Computed values

otherwise H-covered Si(110), band of the bend of SiH bonded to three Si (4 modes per cell) beside the reacting site before the step AsH3(g) → AsH2* + H* (at two bonded surface atoms (bare Ge and bare Ge)), 1.3 nm² cell by r2SCAN+rVV10 → harmonic wavenumber (intensity-weighted mean) 626 cm-1, harmonic wavenumber with D in place of H 468 cm-1
bare β-Si3N4(0001), band of the C-H stretch of CH3 bonded to N (the higher in wavenumber of 2 such; one mode per cell) at the reacting site after the step SiMe3(NMe2) → SiMe3* + NMe2*, 1.5 nm² cell by PBEsol (remark: such values missed their lab check in r2SCAN+rVV10; the product may have lower forms) → harmonic wavenumber 2957 cm-1
hydroxylated α-Al2O3(0001) surface with 15.3 bridging OH groups per nm², band of the symmetric C-H stretch of CH3 bonded to C (mixed with the antisymmetric C-H stretch of CH2 bonded to two C; one mode per cell) at the reacting site after the step O-H* + Ru(EtCp)2 → O-Ru(EtCp)* + EtCpH, 1.4 nm² cell by PBEsol (remark: such values missed their lab check in r2SCAN+rVV10; the product may have lower forms) → harmonic wavenumber 2944 cm-1
bare Ir(111) surface, band of the C-H stretch of CH bonded to two C and Pt (2 modes per cell) at the reacting site after the step Pt(MeCp)Me3 → Pt(MeCp)Me2* + Me*, 1.0 nm² cell by PBEsol (remark: such values missed their lab check in r2SCAN+rVV10; other bonds also changed, which the equation doesn't show; the product may have lower forms) → harmonic wavenumber (intensity-weighted mean) 3103 cm-1
bare W(110) surface, band of the W-O stretch of O bonded to C and W (mixed with the symmetric W-C stretch of C bonded to O, Ru and two W; one mode per cell) at the reacting site after the step Ru(dmbd)(CO)3 → Ru(dmbd)(CO)2* + CO* (dmbd = 2,3-dimethylbutadiene), 1.1 nm² cell by r2SCAN+rVV10 (remark: such values missed their lab check in r2SCAN+rVV10; the product may have lower forms) → harmonic wavenumber 355 cm-1, harmonic wavenumber with D in place of H 354 cm-1
α-cristobalite SiO2(101) surface with 4.9 single silanol groups per nm², band of the Si-O stretch of OH bonded to Si (mixed with the motion of the slab's own bonds; the lower in wavenumber of 2 such; 2 modes per cell) at the reacting site after the step O-SiMe3* + SiCl4 → O-SiCl3* + SiMe3Cl (earlier: SiMe3(NMe2) binds at O-H and loses NMe2 as HNMe2), 1.6 nm² cell by HSE06-D3(BJ) (remark: such values missed their lab check in r2SCAN+rVV10; the product may have lower forms) → harmonic wavenumber (intensity-weighted mean) 957 cm-1
pristine GaAs(110), band of the Ga-N stretch of N bonded to two C and Ga (mixed with the motion of the slab's own bonds; skeletal bend at N bonded to two C and Ga; the lower in wavenumber of 2 such; one mode per cell) at the reacting site after the step SiMe3(NMe2) → SiMe3* + NMe2*, 1.4 nm² cell by rev-vdW-DF2 (remark: the product may have lower forms) → harmonic wavenumber 319 cm-1
c-In2O3, Ge-Si pair (Ge_In–Si_In), charge +2, C1 symmetry, local vibrational mode: the 3rd highest of 5 found about its light atoms by r²SCAN (remark: its lab check passed, but had no case like this) → harmonic wavenumber 737 cm-1, harmonic wavenumber (³⁰Si in place of ²⁸Si at the defect's Si) 726 cm-1, harmonic wavenumber (¹⁸O in place of ¹⁶O at an O 1.70 Å from the defect's Si) 729 cm-1
4H-SiC (space group P63mc), Si on C's site next to interstitial N, 4H polytype, charge +1, C1 symmetry, local vibrational mode: the highest of 5 by r²SCAN → harmonic wavenumber 1131 cm-1, harmonic wavenumber (¹⁵N in place of ¹⁴N at the defect's N) 1101 cm-1, harmonic wavenumber (³⁰Si in place of ²⁸Si at the defect's Si) 1129 cm-1
amorphous InGaZnO4 with a surface OH density of 6.9 nm⁻², band of the Zn-O stretch of O bonded to Al and two Zn (2 modes per cell) at the reacting site after the step O-H* + O-AlCl2* → (O)2AlCl* + HCl (earlier: AlCl3 monomer binds at O-H and loses Cl as HCl), 1.2 nm² cell by r2SCAN+rVV10 (remark: such values missed their lab check in r2SCAN+rVV10; one small patch, and a learned potential made the glass; other bonds also changed, which the equation doesn't show; the product may have lower forms) → harmonic wavenumber (intensity-weighted mean) 508 cm-1, harmonic wavenumber with D in place of H 499 cm-1
alpha-GaN, Li-Sn pair (Li_Ga–Sn_Ga), charge -1, Cs symmetry, local vibrational mode: the highest of 9, mostly of atoms other than the defect's Li by RPBE at r2SCAN's lattice (remark: may lie within the host's longitudinal optical band) → harmonic wavenumber 743 cm-1
bare Ru(0001) surface, band of the rock of CH3 bonded to C (mixed with the C-C stretch of CH3 bonded to C; the 3rd highest in wavenumber of 5 such; 4 modes per cell) at the reacting site after the step SiH3(NiPr2) → SiH3* + NiPr2*, 1.0 nm² cell by r2SCAN+rVV10 (remark: such values missed their lab check in r2SCAN+rVV10; the product may have lower forms) → harmonic wavenumber (intensity-weighted mean) 905 cm-1, harmonic wavenumber with D in place of H 683 cm-1
Ge-I, N-O pair (N_Ge–O_i), at the measured lattice, charge +1, Cs symmetry, local vibrational mode: the 3rd highest of 5, shared by the defect's O and N by r²SCAN → harmonic wavenumber 431 cm-1, harmonic wavenumber (64-site cell, one k-point) 418 cm-1, harmonic wavenumber (¹⁸O in place of ¹⁶O at the defect's O) 423 cm-1, harmonic wavenumber (¹⁵N in place of ¹⁴N at the defect's N) 426 cm-1
cubic Sc2O3 (space group Ia-3), F-N pair (F_O–N_O), charge 0, C1 symmetry, local vibrational mode: the only one, mainly a stretch of Sc-N by PBEsol at r2SCAN's lattice (remark: its lab check passed, but had no case like this; may lie within the host's longitudinal optical band) → harmonic wavenumber 710 cm-1
hydroxylated (-111) surface of monoclinic HfO2 with 2.3 terminal OH/nm² and 2.3 bridging OH/nm², band of the wag of H bonded to Hf and Si (mixed with the bend of OH bonded to two Hf; the lower in wavenumber of 2 such; one mode per cell) at the reacting site after the step O-H* + SiH3(NSi2H6) → O-SiH3* + disilazane, 1.3 nm² cell by PBEsol (remark: such values missed their lab check in r2SCAN+rVV10; the product may have lower forms) → harmonic wavenumber 815 cm-1
cubic ZnTe, Al-N pair (Al_Zn–N_Te), charge 0, C3v symmetry, local vibrational mode: the 2nd highest of 4 found about its light atoms, 2-fold degenerate by RPBE at r2SCAN's lattice (remark: further local modes may be missing) → harmonic wavenumber (64-site cell, one k-point) 438 cm-1
zinc-blende GaSb, Ga-H pair (Ga_Sb–H_i), charge -1, Cs but nearly C3v symmetry, local vibrational mode: the 3rd highest of 5, a bend or wag of H across its bonds to Ga and Ga by r²SCAN (remark: less sure, as it changed much with one k-point) → harmonic wavenumber 286 cm-1
H-passivated diamond(111) with a single H on each top-layer C, gain peak (mostly the C-H stretch of CH bonded to three C; the higher in wavenumber of 2 such) in the infrared difference spectrum (after less before, reacting groups only, field normal to the surface, 20 cm-1 line width) of the step C-H* + Hf(NMe2)4 → C-Hf(NMe2)3* + HNMe2, 0.9 nm² cell by r2SCAN+rVV10 (remark: the product may have lower forms) → harmonic wavenumber 3011 cm-1
bare Mo(110) surface, band of the symmetric C-H stretch of CH2 bonded to C and three Mo (one mode per cell) at the reacting site before the step Et* → CH2=CH2* + H* (earlier: Et is adsorbed alone), 1.1 nm² cell by r2SCAN+rVV10 (remark: such values missed their lab check in r2SCAN+rVV10) → harmonic wavenumber 2660 cm-1, harmonic wavenumber with D in place of H 1934 cm-1
sphalerite-type CdTe, P-P pair (P_Te–P_Te), charge +2, C1 symmetry, further mode above the host's phonon bands: the 3rd highest of 3, largest on a Te with 4 Cd as neighbours by r²SCAN → harmonic wavenumber 166 cm-1
zinc-blende ZnSe, Al-vacancy pair (Al_Zn–Vac_Zn), charge -1, Cs symmetry, local vibrational mode: the 3rd highest of 3 by PBEsol at r2SCAN's lattice → harmonic wavenumber (64-site cell, one k-point) 325 cm-1
bare Al(111), gain peak (mostly the antisymmetric C-H stretch of CH3 bonded to N; the higher in wavenumber of 2 such) in the infrared difference spectrum (after less before, reacting groups only, field normal to the surface, 20 cm-1 line width) of the step SiMe3* → SiMe2* + Me* (earlier: SiMe3(NMe2) dissociates at its bond to NMe2), 1.1 nm² cell by r2SCAN+rVV10 (remark: such values missed their lab check in r2SCAN+rVV10; the product may have lower forms) → harmonic wavenumber 3091 cm-1
CuAu-I ordered In0.5Ga0.5As, Si-vacancy pair (Si_In–Vac_In), In and Ga in alternate (001) planes (the real alloy is mostly random), charge -1, Cs symmetry, local vibrational mode: the 3rd highest of 3 by r²SCAN (remark: a nearby empty level may soften the modes too much) → harmonic wavenumber 335 cm-1, harmonic wavenumber (64-site cell, one k-point) 347 cm-1, harmonic wavenumber (³⁰Si in place of ²⁸Si at the defect's Si) 326 cm-1
A-La2O3, Al-H pair (Al_La–H_i), charge -1, Cs symmetry, local vibrational mode: the highest of 7 by HSE06 at r2SCAN's lattice → harmonic wavenumber (70-site cell, one k-point) 1073 cm-1
cassiterite (SnO2), Sn-site Si, charge 0, D2h symmetry, local vibrational mode: the 2nd highest of 3, mostly of atoms other than the defect's Si, in a phonon gap by HSE06 at r2SCAN's lattice (remark: its lab check passed, but had no case like this; may lie within the host's longitudinal optical band) → harmonic wavenumber 394 cm-1
H2S/zb-ZnS(110) (one molecule per top-layer Zn, 1/3 dissociated into SH and H), band of the Mo-O stretch of O bonded to Mo (the lower in wavenumber of 2 such; one mode per cell) at the reacting site after the step S-H* + MoO2Cl2 → S-MoO2Cl* + HCl, 1.2 nm² cell by r2SCAN+rVV10 (remark: the product may have lower forms) → harmonic wavenumber 940 cm-1, harmonic wavenumber with D in place of H 940 cm-1
clean Si0.5Ge0.5(001)-2×1, band of the symmetric B-H stretch of BH2 bonded to Si (one mode per cell) at the reacting site after the step BH3(g) → BH2* + H* (at the two atoms of one dimer (bare Si and bare Si)), 2.5 nm² cell by r2SCAN+rVV10 (remark: the product may have lower forms) → harmonic wavenumber 2557 cm-1, anharmonic wavenumber (Morse estimate) 2456 cm-1, harmonic wavenumber with D in place of H 1849 cm-1
zinc-blende GaP (space group F-43m), O-Si pair (O_P–Si_Ga), charge 0, Cs symmetry, local vibrational mode: the 2nd highest of 6, an asymmetric P-Si-P stretch by r²SCAN → harmonic wavenumber 487 cm-1, harmonic wavenumber (64-site cell, one k-point) 489 cm-1, harmonic wavenumber (³⁰Si in place of ²⁸Si at the defect's Si) 477 cm-1